Calculated properties

4H-silicon carbide (P6_3mc), Ru in an interstitial position (Ru_{i}), spin state with total moment 0 μB for defect charge 0 and 1 μB for defect charge -1
functional: HISS + one-dimensional multiphonon theory with HSE06 coupling
remark: one charge is never the lowest (negative U); such values missed their lab check badly, and real capture can be far faster
direct NMP electron capture cross section, 300 K, charge state 0: 9.9e-16 cm²

silicon, Au–Mn complex (Au_{Si}–Mn_{i}), charge -1, spin 5/2, about C3v symmetry, nucleus: Mn with 9 Si at 2.50 to 2.76 Å and 1 Au at 2.52 Å, part of the defect and with the most spin
functional: HSE06
remark: not checked against measurements; sensitive to the k-mesh
⁵⁵Mn quadrupole coupling constant CQ: -32.3 MHz
nuclear quadrupole coupling asymmetry η: 0.00

vacuum-separated ZrO2 (010) slab containing 6 cation planes and constructed from the nonpolar orthorhombic structure (space group Pbcn), hkl in the 5.0 × 5.6 × 5.2 Å cell setting, 1 H2O/26 Å² adsorbed on each face
functional: r2SCAN+rVV10
remark: the same calculation in HSE06 missed its lab check; the Pbcn crystal isn't quite a minimum; it may have no barrier to the lower form; sensitive to the arrangement of H; only metastable; the k-mesh can miss a band edge
depth of the bulk valence band maximum below the average of the two surface vacuum levels: 7.54 eV

gallium antimonide, P-for-Sb substitution (PSb), charge-neutral
functional: r2SCAN + T-matrix
remark: not checked against measurements
lowest frequency of resonant phonon scattering, identified from phase shifts, sharp or broad: 2.7 THz

gaseous NEt2, name: diethylaminyl radical
functional: G0W0@ωB97X-D3(BJ)//ωB97X-D3(BJ)
remark: not checked against measurements
IE of occupied level 19, numbered from the top with degenerate levels merged: 28.3 eV

anatase TiO2 (I41/amd), Fe on Ti's site, net spin 5 μB at charge -1 and 4 μB at charge -2
functional: HSE06
remark: from an extrapolated curve; such values missed their lab check
E(q = -2, Req of q = -1) − E(q = -2, Req of q = -2): 0.58 eV
S (q = -2, from the q = -1 geometry): 8.0

tungsten-doped cubic-phase SrTiO3 (Pm-3m) (W on 3.7% of Ti sites, 6.2×10²⁰ W atoms per cm³), neutral dopants arranged periodically, cell fixed to the undoped r2SCAN cell
functional: r²SCAN
remark: the same calculation in HSE06 missed its lab check
relative SOC correction to m_opt for the undoped host with rigid bands at the same electron concentration n: 1 %

hydroxylated α-cristobalite SiO2(101) (single silanols, 4.9 OH/nm²), band of the torsion of OH bonded to Si (mixed with the Si-O stretch of OH bonded to Hf and Si; bend of OH bonded to Hf; one mode per cell) at the reacting site before the step O-HfCl2(OH)* + H2O → O-HfCl(OH)2* + HCl (earlier: HfCl4 binds at O-H and loses Cl as HCl, then H2O replaces the grafted group's Cl with OH, releasing HCl), 1.6 nm² surface cell
functional: r2SCAN+rVV10
assigned motion's contribution to the vibrational band: 31 %

regular Si-O bond in the near-interface region of SiO2 on the polar surfaces of Al0.25Ga0.75N, 1.6 Å into the amorphous SiO2 from interface 1, the metal face, (0001), of Al0.25Ga0.75N against SiO2, total charge 0, reaction: Si-O + H2O → Si-OH + H-O
functional: HISS
remark: one path at one site in one model; the molecule starts bonded to another atom; may include a change elsewhere in the stack; not checked against measurements
forward barrier height: 1.98 eV
energy of reaction (final minus initial state): -1.16 eV

amorphous multicomponent oxide with In, Ga and Zn cations in a mole ratio of 1:4:1, O atom (bonded to 1 In and 2 Ga; to 2 In and 2 Ga without the defect; 3.24 Å from the defect) at interstitial H (charge +1; as a hydroxyl; nearest metals Ga at 2.3 Å, In at 2.8 Å, Ga at 3.0 Å, Zn at 3.1 Å and Ga at 3.2 Å)
functional: r²SCAN
remark: such values missed their lab check; a learned potential made the glass; includes a lasting rearrangement of the glass
electric quadrupole coupling constant C_Q of the O-17 nucleus: 4.70 MHz
asymmetry parameter of the nuclear quadrupole interaction: 0.82

SiHI2* → SiI2* + H* on Si-terminated HfSi(210) (b < c < a)
functional: rev-vdW-DF2
remark: this method missed its lab check; an adsorbate has partly split
barrier height from the adsorbed reactant to the transition state: 0.49 eV

niobium diboride (P6/mmm), vacancy-mediated migration of Ir, substitutional on the Nb site, paired with V_Nb
functional: r²SCAN
Bader charge on Ir at the saddle point: -0.57 e
transition-state iridium magnetic moment: 0 μB
saddle-point relaxation volume: 4.3 Å^3
minimum Ir-B distance at the transition state: 2.11 Å
minimum Ir-Nb distance at the transition state: 2.68 Å

amorphous In-Ga-Zn oxide (In:Ga:Zn = 4:1:1), O atom (bonded to 3 In and 1 Zn; 3.39 Å from the defect) at interstitial H (charge +1; as a hydroxyl; nearest metals In at 2.5 Å, In at 2.6 Å, In at 2.6 Å, In at 2.7 Å and Ga at 2.8 Å)
functional: HSE06 on r2SCAN geometries
remark: such values missed their lab check; a learned potential made the glass
electric quadrupole coupling constant C_Q of the O-17 nucleus: 1.86 MHz

P42/nmc-phase ZrO2 whose cation sites are 6.25% Nd and whose O sites are 1.56% vacant, the vacancies compensating the dopant, epitaxially strained to the (111) plane of the polar phase at +2% biaxial strain, in its own lowest-energy orientation, single Zr30Nd2O63 SQS
functional: r2SCAN+rVV10
remark: the tetragonal cell is distorted, and is tetragonal only on average
ρ: 6.010 g/cm^3
effective polar phonon frequency: 182 1/cm

elementary step CH3CH2OH* → CH2CH2OH* + H* on CH2CHCH2-covered Ir(111) with 2.9 preadsorbed CH2CHCH2 per nm², supercell area of 1.03 nm²
functional: optB88-vdW//rev-vdW-DF2
remark: the same calculation in rev-vdW-DF2 missed its lab check on clean surfaces' barriers; it binds differently on the clean surface
transition-state destabilisation relative to the clean surface, both energies referenced to the gas (positive = less stable): 0.50 eV

cubic Y2O3 (Ia-3), Ge on Y's site next to interstitial H, in its lowest form at each charge
functional: r²SCAN
remark: not checked against measurements
P_min (q = +2, EF at VBM), lowest principal value of the elastic dipole tensor Pij (P > 0 for expansion): -8.4 eV
intermediate principal value of the elastic dipole tensor (positive = expansive) for charge state +2, Fermi level at the VBM: -7.3 eV
highest elastic dipole principal value for the defect with charge +2, Fermi level at the top of the valence band (expansion positive): -3.3 eV